According to DFT (PBE), a neutral missing Nb atom (v_Nb) in C2 Hf1 Nb1 (space group No. 59) (32-atom cell, from the pure elements) has an energy of formation of 6.19 eV.

According to MACE-MPA-0 (machine-learned potential), a neutral missing N atom (v_N) in C1 Hf1 N1 Nb1 (space group No. 187) (32-atom cell, from the pure elements) has an energy of formation of 2.20 eV.

According to DFT (r2SCAN), a neutral Ni interstitial (Ni_i) in Ni3 Ru1 Si8 (space group No. 65) (24-atom cell, from the pure elements) (remark: doubtful: it includes the strain energy of another functional's geometry) has an energy of formation of 0.10 eV.

According to DFT (LDA), a neutral Si vacancy (next to 2 Hf, 4 Si and 2 Ti) in HfTi3Si8 (space group Amm2) (36-atom cell, from the pure elements) (remark: doubtful: it includes the strain energy of another functional's geometry) has an energy of formation of 1.70 eV.

At the MACE-MPA-0 (machine-learned potential) level, a neutral Te interstitial (Te_i) in ordered Mg0.75Cd0.25Te (space group No. 215) (32-atom cell, from the pure elements) shows an energy of formation of 1.60 eV.

According to DFT (r2SCAN), a neutral missing C atom (v_C) in alpha-CTa2 (space group No. 164) (27-atom cell, C-rich) (remark: doubtful: it includes the strain energy of another functional's geometry) has an energy of formation of 3.50 eV.

At the DFT (LDA) level, a neutral missing Se atom (v_Se) (site 3 of 4) in Mo1 S1 Se1 (space group No. 156) (36-atom cell, from the pure elements) (remark: doubtful: it includes the strain energy of another functional's geometry) shows an energy of formation of 2.91 eV.

At the TPSS level, a neutral Te-on-Se antisite defect (Te_Se) in ordered CdSe0.5Te0.5 (space group No. 160) (28-atom cell, from the pure elements) (remark: doubtful: it includes the strain energy of another functional's geometry) shows an energy of formation of 0.42 eV.

According to DFT (LDA), a neutral Mo-on-W antisite defect (Mo_W) in a sheet of Mo2 S6 W1 (36-atom cell, from the pure elements) (remark: doubtful: it includes the strain energy of another functional's geometry) has an energy of formation of -0.24 eV.

At the DFT (PBE) level, a neutral Se-on-Hg antisite defect (Se_Hg) in Cd1 Hg1 S1 Se1 (space group No. 25) (32-atom cell, from the pure elements) shows an energy of formation of 1.73 eV.

At the DFT (PBE) level, a neutral Pd interstitial (Pd_i) in Cu3Au-type PdAu3 (32-atom cell, Au-rich) shows an energy of formation of 4.03 eV.

At the DFT (PBE) level, a neutral vanadium interstitial in C1 Ta1 V1 (space group No. 156) (27-atom cell, from the pure elements) shows an energy of formation of 4.14 eV.

According to DFT (PBE), a neutral Nb-on-Ge antisite defect (Nb_Ge) (site 2 of 2) in Ge2 Nb1 O8 Sc1 (space group No. 82) (24-atom cell, from the pure elements) (remark: doubtful: it includes the strain energy of another functional's geometry) has an energy of formation of -2.24 eV.

At the rVV10 level, a neutral W-on-S antisite defect (W_S) (site 2 of 6) in Mo1 S6 W2 (space group No. 8) (36-atom cell, from the pure elements) shows an energy of formation of 6.02 eV.

According to DFT (PBEsol), a neutral O interstitial (O_i) in wurtzite magnesium oxide (48-atom cell, O-rich) has an energy of formation of 1.23 eV.

At the DFT (PBEsol) level, a neutral H interstitial (H_i) in As2 Mg1 Na2 Zn1 (space group No. 115) (under -2% of biaxial strain in the (001) plane, 24-atom cell, from the pure elements) shows an energy of formation of 1.26 eV.